First-principles data

C₂MoNb (#187); HSEsol; c13: 157.2 GPa; c33: 899.5 GPa; c44: 160.9 GPa; Hill-averaged Poisson ratio: 0.276; longitudinal acoustic velocity (polycrystalline average): 8.458 km/s; aggregate shear-wave velocity V_S: 4.707 km/s
Al₄CuPd₂ (#166); SevenNet-0 (machine-learned potential); bulk modulus K: 129 GPa